At the PET-OMAD-S (machine-learned potential) level, Se incorporated on the S sublattice (SeS) (4-fold site) in Cu₄KS₃ (P4/mmm) (on 1 of 12 sublattice sites) shows a substitution energy of 0.30 eV.
According to PBEsol, Bi incorporated on the Se sublattice (BiSe) (next to 1 Hf and 2 Ti) in TiHfS₂Se₂ (Pm) (on 1 of 8 sublattice sites) (remark: doubtful: it includes the strain energy of another functional's geometry) has a substitution energy of 2.00 eV.
At the MACE-MPA-0 (machine-learned potential) level, As incorporated on the O sublattice (AsO) in Ag₂O (P4₂/nnm) (-1.6% (001) epitaxial strain, dopant fraction 1/8) shows a substitution energy of 1.23 eV.
According to PBE, Pt incorporated on the Co sublattice (PtCo) in cubic CoGe (on 1 of 16 sublattice sites) has a substitution energy of 0.13 eV.